r²SCAN+D4 predicts that SeOBr2 [P-1] has an E_form of -0.36 eV atom⁻¹. When SeOBr2 (phase not stated) is measured, the formation enthalpy is -140 kJ/mol (298.15 K).
r2SCAN gives VFeCoBe [P4/nmm] an E_form of -0.19 eV atom⁻¹.
r²SCAN+rVV10 predicts that RbAuTiTe3 [P2_1/m] has an E_form of -0.77 eV atom⁻¹.
r²SCAN+rVV10 gives HfSnF8 [C2/c] an E_form of -3.33 eV atom⁻¹.
PBE gives Ti6RhZn [Pm-3] an E_form of -0.26 eV atom⁻¹.
r²SCAN+U predicts that VAsO4 [P2_12_12] has an E_form of -1.82 eV atom⁻¹.
HSEsol gives K2CuAuCl6 [I4/m] an E_form of -1.15 eV atom⁻¹.
PBE predicts that Rb2BeSiS4 [C2] has an E_form of -1.13 eV atom⁻¹.
r²SCAN+U gives Li2CoInO4 [P2/c] an E_form of -1.81 eV atom⁻¹.
r²SCANh gives Nowotny–Juza LiCdAs an E_form of -0.61 eV atom⁻¹.
r2SCAN gives KMgZr2F11 [P1] an E_form of -3.89 eV atom⁻¹.
PBE gives Ta3RuB4 [Immm] an E_form of -0.52 eV atom⁻¹.